Calculated properties

diffusion of O along the Σ11 (332)[1-10] symmetric tilt GB in fcc Cu
functional: r2SCAN
remark: this method missed its lab check
solute segregation energy from the preferred site in bulk copper (negative for binding): -1.00 eV

C diffusion along the Cu(111)/Ti(0001) coincidence interface, surface cell ratio 4:3, misorientation 30°, Ti strain ε1 = -0.6%, ε2 = -0.6%
functional: r2SCAN
remark: this method missed its lab check; an idealized interface; the defect probably lies lower away from the interface
solute segregation energy from the preferred site in bulk copper (negative for binding): -2.27 eV

Cl diffusion along the coincidence interface of Cu(111) with two sheets of graphene, 12:13 surface unit cell match, twist angle 16.1°, graphene strain -1.5% and -1.5%
functional: rev-vdW-DF2
remark: the same calculation in r2SCAN missed its lab check; an idealized interface
solute segregation energy from the preferred site in bulk copper (negative for binding): -2.07 eV

Mn diffusion along the coincidence interface of Cu(111) with two sheets of 2H-MoS2, matched at 19:12 surface cells, rotated by 6.6°, MoS2 strained by -0.2% and -0.2%
functional: r2SCAN+rVV10
remark: the same calculation in r2SCAN missed its lab check; an idealized interface
solute segregation energy from the preferred site in bulk copper (negative for binding): -0.05 eV

Sn diffusion along the coincidence interface of Cu(111) with O-terminated α-quartz SiO2(0001), 4:1 coincidence cell, rotation angle 0°, SiO2 strained by 2.8% and 2.8%
functional: PBEsol
remark: the same calculation in r2SCAN missed its lab check; an idealized interface
solute segregation energy from the preferred site in bulk copper (negative for binding): -0.81 eV

Mn diffusion along the coincidence interface of Cu(111) with Al-terminated wurtzite AlN(0001), 13:9 coincidence cell, rotation angle 13.9°, AlN strained by -2.2% and -2.2%
functional: PBEsol
remark: the same calculation in r2SCAN missed its lab check; an idealized interface
solute segregation energy from the preferred site in bulk copper (negative for binding): -0.05 eV

Ti diffusion along the coincidence interface of Cu(111) with Ru(0001), matched at 13:12 surface cells, rotated by 16.1°, Ru strained by -2.7% and -2.7%
functional: r2SCAN
remark: this method missed its lab check; an idealized interface
solute segregation energy from the preferred site in bulk copper (negative for binding): -0.99 eV

Sn diffusion along the coincident-site Cu(111)/Al2O3(0001) heterointerface (Al-terminated α-Al2O3), 13:4 coincidence cell, rotation angle 13.9°, Al2O3 strained by -4.2% and -4.2%
functional: RPBE
remark: the same calculation in r2SCAN missed its lab check; an idealized interface; metastable, as the host can rebuild around the defect; the cell's two interfaces act on each other across the thin layer
solute segregation energy from the preferred site in bulk copper (negative for binding): -0.96 eV

Au migration along the Ti-terminated Cu(111)/TiN(111) coincidence interface, 4:3 coincidence cell, rotation angle 30°, TiN strained by -2.4% and -2.4%
functional: r2SCAN
remark: this method missed its lab check; an idealized interface
solute segregation energy from the preferred site in bulk copper (negative for binding): -0.22 eV

interface diffusion of Ta along the Cu(111)‖3C-SiC(111) coincidence interface (Si-terminated 3C-SiC), 13:9 coincidence cell, rotation angle 13.9°, SiC strained by -1.4% and -1.4%
functional: RPBE
remark: the same calculation in r2SCAN missed its lab check; an idealized interface
solute segregation energy from the preferred site in bulk copper (negative for binding): -0.99 eV